Simulation summary

1. MoO6YZn2 (P-1): r2SCAN formation energy -2.32 eV per atom